DFT results

- Co2 Mn1 Ni5 in Fmm2, No. 42: DFT-r2SCAN volume 11 Å³ per atom
- C2 Sc1 Zr3 in P-3m1, No. 164: DFT-r2SCAN electrons per atom (filled shells, Sc 3d) 1.7, band centre from the Fermi level (filled shells, Sc 3d) -1.72 eV, electrons per atom (filled shells, Zr 4d) 2.9, band centre from the Fermi level (filled shells, Zr 4d) -2.03 eV, electrons per atom (filled shells, C 2p) 3.3, band centre from the Fermi level (filled shells, C 2p) -2.98 eV
- Rh2 Sn1 Zr2 in P4/mbm, No. 127: DFT-r2SCAN field gradient Vzz (Zr) 8.59 ×10²¹ V/m², field gradient's asymmetry (Zr) 0.60, quadrupole coupling size (Zr) 36.6 MHz, highest NQR line (Zr) 10.3 MHz, field gradient Vzz (Rh) 9.70 ×10²¹ V/m², field gradient's asymmetry (Rh) 0.50
- Cs2 Li1 Nb1 Se4 in Fddd, No. 70: r²SCAN+rVV10 shifted to the HSE06 gap calculated onset above band gap 0.25 eV, onset of direct absorption at 10 per μm 3.33 eV, direct absorption at 589 nm 0.00 per μm, efficiency of an ideal solar cell 0.5 μm thick by direct absorption 6.3 %
- Hf1 N1 Zr1 in P3m1, No. 156: DFT-r2SCAN magnetisation 0.051 T, spin polarisation at Fermi level -14 %
- Zr3Co2Ga4 in C2/m: DFT-r2SCAN magnetic moment 0.0 μB per atom
- Ga1 Zr1 in Cmcm, No. 63: DFT-r2SCAN interband ε2 (3 eV) 13, interband ε2 (5 eV) 9.8
- Mg1 O1 Sc2 Y1 in P4/mmm, No. 123: DFT-r2SCAN unscreened plasma energy of free electrons 2.93 eV, least unscreened plasma energy over polarisations 2.87 eV, lowest plasmon 6.94 eV, sunlight absorbed by an opaque piece 49 %, daylight through a 10 nm film 28 %, width of hyperbolic range 0.00 eV